1. CsCuSc2O4 (P-6m2): r²SCAN+rVV10 formation energy from the elements -2.75 eV per atom
2. LaRh3Be (Pm-3m): r²SCAN formation energy from the elements -0.54 eV per atom
3. Sr3PO4N (C2/m): r²SCAN formation energy from the elements -2.69 eV per atom
4. LaTi3PbBi3 (Fmmm): r²SCAN formation energy from the elements -0.48 eV per atom